Calculated properties

## bare W(110) versus amorphous Si3N4 with surface densities of 4.3 nm⁻² NH2 and 4.3 nm⁻² NH, initial uptake of tetrakis(dimethylamido)hafnium after the inhibitor isopropanol (100 Pa; a full layer wherever it stays), precursor pressure at the surface 10 Pa
transition-state theory on r²SCAN+rVV10 (no better than guessing on published processes) results
remark: this method missed its lab check on sticking probabilities; first steps on ideal surfaces, not a film's selectivity; one patch of a glass that a learned potential made; the slab has a lower form; this approach missed its lab check on selectivity; uptake on Si3N4 is rough; uptake on W(110) may be too low
log10 of the ratio of the uptake rate on W(110) to that on Si3N4 at 150 °C: -16.8
log10 of the ratio of the uptake rate on W(110) to that on Si3N4 at 250 °C: -14.0
log10 of the ratio of the uptake rate on W(110) to that on Si3N4 at 350 °C: -11.8

## bare c(4×4)β-reconstructed AlAs(001) surface, reaction 2 As (top layer) → As2(g) + a dimer vacancy (desorption of a group V dimer) at the two atoms of one dimer (bare As and bare As), at the center dimer of a dimer block, 1.28 nm² supercell
RPBE//r²SCAN+rVV10 results
remark: not checked against measurements; for the first to leave a perfect terrace
E_rxn to fully separated products: 3.46 eV

## α-cristobalite SiO2(101) with 2.4 OSiMe3 and 2.4 OH per nm², O atom (bonded to C and Al) of intact adsorbed AlMe2(OiPr), coverage 0.61 per nm²
PBEsol ΔSCF on r²SCAN+rVV10 geometries results
remark: its lab check passed, but had no case like this; one of several forms of this termination
EB(O 1s) (adsorbate-free surface E_vac = 0, calibrated to one experimental line): 535.19 eV
XPS chemical shift of O 1s from the substrate component: -2.03 eV

## subsurface N interstitial in Rh(111), 1.8 N/nm², most stable site at depth ≤ 2.15 Å
BEEF-vdW on rescaled rev-vdW-DF2 geometries results
remark: the same calculation in rev-vdW-DF2 missed its lab check on pure metals
energy of absorption per N atom from NH3 gas with release of 3/2 H2 gas (negative if exothermic): 1.84 eV
energy relative to adsorbed N: 1.29 eV

## gaseous ZrCl3(OMe), name: trichloro(methoxo)zirconium
ωB97X-D3(BJ) results
q_Hirshfeld(Zr): 0.70 e
charge on each chlorine atom by Hirshfeld partitioning: -0.20 e
methoxo ligand charge (Hirshfeld): -0.11 e

## SiHCl2* dissociation into SiHCl* + Cl* on ScSi(010) (Sc/Si termination, c < a < b setting)
harmonic transition-state theory on RPBE//rev-vdW-DF2 results
remark: the program warned about an electronic state; no saddle was found on the path; a reactant or product has no intact minimum; further bonds break past the saddle
common logarithm of the rate constant of the back reaction in s⁻¹ per site, at 300 °C and unit coverages: 4.9

## isolated neutral K–Bi diatomic system, lowest potential curve found, separated-atom asymptote set to zero
scalar-relativistic r²SCAN results
remark: not checked against measurements; lacks spin-orbit coupling, which matters here
E_int at R = 1.8 Å: 10.85 eV
E_int at R = 2 Å: 5.450 eV
E_int at R = 2.2 Å: 2.836 eV
E_int at R = 2.4 Å: 1.098 eV
E_int at R = 2.6 Å: 0.075 eV
E_int at R = 2.8 Å: -0.491 eV

## adsorbed CCHCH2CCCHC on Ir(111)
rev-vdW-DF2 results
Bader net charge Q_ads: -0.89 e
Δφ on adsorption at 1.03 nm² per adsorbate: -1.10 eV
highest adsorbate normal-mode frequency (harmonic approximation): 3064 cm-1